Simulation summary

When monoclinic AsBiTe in C2/m, No. 12 (at 1 GPa) is calculated with r2SCAN+D3(BJ), the V/N is 30.6 Å³/atom. When tetragonal FeOPdTe in P4/nmm, No. 129 (at 4.5 GPa) is calculated with DFT-PBEsol, the V/N is 14.9 Å³/atom. We ran DFT-r2SCAN on Sr2ZnTe2F2 in P-4m2 (+2.4% biaxial strain in the (100) plane) and found that its V/N is 24.9 Å³/atom. We ran vdW-DF-cx on tetragonal FeMn2Si in P4/mmm, No. 123 and found that its V/N is 10.7 Å³/atom. We ran DFT-r2SCAN on CuAgCdSnSSe3 in P1 and found that its V/N is 25.3 Å³/atom. We ran DFT-PBEsol on monoclinic BiInS3 in P2_1/m, No. 11 (+1.6% biaxial strain in the (010) plane) and found that its V/N is 25.6 Å³/atom. When rhombohedral In2O6SnZn in R3, No. 146 (+2.4% uniaxial strain along [0001]) is calculated with r2SCAN+rVV10, the V/N is 12.1 Å³/atom. We ran DFT-PBEsol on orthorhombic Cu2MnSe4Zr in Fmm2, No. 42 and found that its V/N is 22.7 Å³/atom.